Simulation summary

## BaCu₂Zn₃ (P6/mmm, hexagonal)
r2SCAN, for the best-conducting or the mean polarisation results
energy of the first plasmon for the polarisation of highest conductivity or averaged over polarisations: 10.36 eV

## CaPt6B4 (P-3m1)
r2SCAN+rVV10, for the best-conducting or the mean polarisation results
energy of the first plasmon for the polarisation of highest conductivity or averaged over polarisations: 16.12 eV

## InNbTe2 (P-6m2)
r2SCAN, for the best-conducting or the mean polarisation results
energy of the first plasmon for the polarisation of highest conductivity or averaged over polarisations: 6.93 eV

## NbO (Pm-3m)
r2SCAN, for the best-conducting or the mean polarisation results
energy of the first plasmon for the polarisation of highest conductivity or averaged over polarisations: 6.78 eV

## CsCl-type YRh, wavelength: 1550, thickness: 10
r2SCAN, for the best-conducting or the mean polarisation results
remark: above a zero of ε1 at 2.42 eV that is too damped to count
energy of the first plasmon for the polarisation of highest conductivity or averaged over polarisations: 10.49 eV

## YCu2Si2 (I4/mmm)
r2SCAN, for the best-conducting or the mean polarisation results
remark: above a zero of ε1 at 1.13 eV that is too damped to count
energy of the first plasmon for the polarisation of highest conductivity or averaged over polarisations: 16.62 eV

## Zr₃AlC₂ MAX phase
r2SCAN, for the best-conducting or the mean polarisation results
remark: above a zero of ε1 at 1.44 eV that is too damped to count
energy of the first plasmon for the polarisation of highest conductivity or averaged over polarisations: 16.61 eV

## TiAl2 (I41/amd)
r2SCAN, for the best-conducting or the mean polarisation results
energy of the first plasmon for the polarisation of highest conductivity or averaged over polarisations: 16.69 eV